First-principles data

Within RPBE on rescaled rev-vdW-DF2 geometries, Ga substituting for one Mo atom at a depth of 1.2 Å in Si-terminated hexagonal MoSi2(10-11) (Ga does not stay on-site when relaxed) (remark: the same calculation in rev-vdW-DF2 missed its lab check on pure metals) is found to have a substitution energy (Ga taken from gaseous GaH3 minus 3/2 H2, Mo returned to solid Mo) of 0.42 eV and a segregation energy (from the like site 4.6 Å deep, negative if this site is favored) of -2.26 eV.
the reaction Si(CH3)2(OCH(CH2N(CH3)2)(CH3))* → dmap* + Si(CH3)2* on Cu(111) (dmap: 1-dimethylamino-2-propoxide) was studied in harmonic transition-state theory on r2SCAN+rVV10//rev-vdW-DF2 (remark: the same calculation in rev-vdW-DF2 missed its lab check on barriers), where its log10 of the forward rate constant in s⁻¹ (200 °C) equals 1.7, its log10 of the forward rate constant in s⁻¹ (300 °C) equals 3.7, its log10 of the forward rate constant in s⁻¹ (400 °C) equals 5.2 and its log10 of the backward rate constant in s⁻¹ (300 °C, per site at unit coverages) equals 7.7.
The reaction O-H* + Mo(NMe2)4 → O-Mo(NMe2)3* + HNMe2 (with further changes of bonds; Mo(NMe2)4 = tetrakis(dimethylamido)molybdenum) on amorphous Ta2O5 with 4.7 OH per nm² (1.27 nm² cell, gas at 10 Pa) was studied in transition-state theory on r2SCAN+rVV10 (remark: not checked against measurements; one patch of a glass that a learned potential made; other bonds change too; the path was followed in a higher electronic state; the slab has a lower form; with estimated vibrations), where its Arrhenius activation energy of desorption of the gaseous product (250 °C) equals 0.77 eV, its log10 of the prefactor of desorption of the gaseous product in s⁻¹ (250 °C) equals 13.9 and its log10 of the rate constant of desorption of the gaseous product in s⁻¹ (250 °C) equals 6.5.
Within r2SCAN ΔSCF, the metal atom (of those within 4 Å) whose 1s level changes most at interstitial H (charge +1) in low-density amorphous InGaZnO4 (5.24 g/cm³) (remark: not checked against measurements; a learned potential made the glass; some sites aren't minima in HSE06) is found to have a scatter (1σ) of the core-level Ga 2p binding-energy shift (over 11 sites where that is Ga) of 0.23 eV.
an isolated pair of neutral Cr and Zn atoms (lowest electronic state found, relative to the separate atoms) was studied in scalar-relativistic PBE0 (remark: not checked against measurements), where its interaction energy (1.2 Å apart) equals 37.99 eV, its interaction energy (1.3 Å apart) equals 25.65 eV, its interaction energy (1.4 Å apart) equals 17.15 eV, its interaction energy (1.5 Å apart) equals 11.55 eV, its interaction energy (1.6 Å apart) equals 7.779 eV and its interaction energy (1.8 Å apart) equals 3.399 eV.
Within B3LYP-D4/C-PCM with 12 explicit outer waters, [Hg(C3H4N2)(H2O)5]²⁺ in aqueous solution (octahedral, singlet, ligand bound by 1 ring N, protonated at ring N; ligand, in any protonation state: pyrazole) is found to have a mean bond length from Hg to the ligand's ring N of 2.130 Å, a mean bond length from Hg to water of 2.553 Å, a number of hydrogen bonds donated to the outer waters of 9 and a number of hydrogen bonds accepted from the outer waters of 4.
CH3 adsorbed on the Al/Rh-terminated RhAl(110) surface was studied in detailed balance with unit sticking on optB88-vdW//rev-vdW-DF2 (remark: the same calculation in rev-vdW-DF2 missed its lab check on binding energies), where its log10 of the desorption rate constant in s⁻¹ (200 °C) equals -2.2, its log10 of the desorption rate constant in s⁻¹ (300 °C) equals 1.0 and its log10 of the desorption rate constant in s⁻¹ (400 °C) equals 3.3.
gaseous HfCl3(Me-amd)⁺ (doublet, cation of: trichloro(N,N'-dimethylacetamidinato)hafnium) was studied in ωB97X-D3(BJ), where its smallest Cl-Hf-N angle equals 88 degrees, its largest Cl-Hf-N angle equals 144 degrees and its N-Hf-N angle equals 55 degrees.
Within optB88-vdW//rev-vdW-DF2, SiBr4/Mo5Si3(110) (Si-terminated) (remark: the same calculation in rev-vdW-DF2 missed its lab check) is found to have an adsorption energy (negative if bound) of -0.63 eV and a formation energy (against HBr(g), SiH4(g) and H2(g)) of -3.72 eV.
an isolated pair of neutral F and I atoms (lowest electronic state found, spin-unrestricted) was studied in scalar-relativistic r2SCAN, where its net number of unpaired spins (1.1 Å apart) equals 0.00, its net number of unpaired spins (1.2 Å apart) equals 0.00, its net number of unpaired spins (1.3 Å apart) equals 0.00, its net number of unpaired spins (1.4 Å apart) equals 0.00, its net number of unpaired spins (1.5 Å apart) equals 0.00 and its net number of unpaired spins (1.6 Å apart) equals 0.00.
Within optB88-vdW//r2SCAN+rVV10, the reaction Hf(NMe2)4 → Hf(NMe2)3* + NMe2* (Hf(NMe2)4 = tetrakis(dimethylamido)hafnium) at a full inhibitor layer of ethanol (bound by EtOH → C2H5O* + ½ H2; 5.9 per nm²), less one molecule per cell, on bare Mo(110) (1.54 nm² cell) (remark: not checked against measurements; a product has no bond to the surface, and might desorb; the inhibitors move aside, over an unknown barrier; the reference layer relaxed to a lower form) is found to have a reaction energy (from the separated reactants to the adsorbed products) of 1.19 eV.
a 3-monolayer MoSe2 film with AbA–BcB–CaC stacking order (stacking written from the bottom layer up, anion sites capitalized, field-effect doping with two symmetric gates, 300 K electronic temperature, no relaxation upon doping) was studied in rev-vdW-DF2 with spin-orbit coupling (remark: not checked against measurements), where its share of the carriers on layer 1 from the bottom with 0.3×10¹³ holes per cm² equals 0.14, its share of the carriers on layer 2 from the bottom with 0.3×10¹³ holes per cm² equals 0.57, its share of the carriers on layer 3 from the bottom with 0.3×10¹³ holes per cm² equals 0.29, its share of the carriers on layer 1 from the bottom with 0.3×10¹³ electrons per cm² equals 0.38, its share of the carriers on layer 2 from the bottom with 0.3×10¹³ electrons per cm² equals 0.45 and its share of the carriers on layer 3 from the bottom with 0.3×10¹³ electrons per cm² equals 0.17.
RhCl(CO)2 + Si2H6 → Rh(SiH3)(CO)2 + SiH3Cl (silylation, gas phase) was studied in transition-state theory with Eckart tunneling on PBE0-D3(BJ)//ωB97X-D3(BJ) (remark: not checked against measurements; in ωB97M-V at 300 °C it's limited by collisions, so only an upper bound; overstated, as the saddle lies below the reactants), where its log10 of the rate constant in cm³ molecule⁻¹ s⁻¹ (100 °C, high-pressure limit) equals -9.5, its log10 of the rate constant in cm³ molecule⁻¹ s⁻¹ (200 °C, high-pressure limit) equals -9.4, its log10 of the rate constant in cm³ molecule⁻¹ s⁻¹ (300 °C, high-pressure limit) equals -9.4 and its log10 of the rate constant in cm³ molecule⁻¹ s⁻¹ (400 °C, high-pressure limit) equals -9.4.
Within ωB97X-D3(BJ), a ligand-exchange intermediate for ZrCl4(g) + AlH(CH3)2(g) → ZrHCl3(g) + Al(CH3)2Cl(g) (singlet, both breaking and forming bonds present) is found to have an entropy at 298 K and 1 bar relative to the separated reactants of -174.4 J/(mol K), a Zr-Al distance (additional bond between the two reactants) of 2.76 Å, a Zr-Al Mayer bond order (additional bond between the two reactants) of 0.26, a Zr-C distance (additional bond between the two reactants) of 2.64 Å, a Zr-C Mayer bond order (additional bond between the two reactants) of 0.33 and a total Hirshfeld charge on the first reactant's atoms of -0.13 e.
an isolated neutral Al–Cd atom pair (lowest electronic state found, relative to the separated-atom limit) was studied in scalar-relativistic MP2 (remark: not checked against measurements), where its interaction energy (1.1 Å apart) equals 66.74 eV, its interaction energy (1.2 Å apart) equals 43.47 eV, its interaction energy (1.3 Å apart) equals 29.02 eV, its interaction energy (1.4 Å apart) equals 19.79 eV, its interaction energy (1.5 Å apart) equals 13.67 eV and its interaction energy (1.6 Å apart) equals 9.499 eV.
the gas-phase dissociative ionization e⁻ + H2SO4 → HOSO3⁺ + H + 2 e⁻ (parent molecule: sulfuric acid) was studied in r2SCAN-D4//ωB97X-D3(BJ) (remark: not checked against measurements), where its thermochemical threshold energy at 0 K equals 16.25 eV.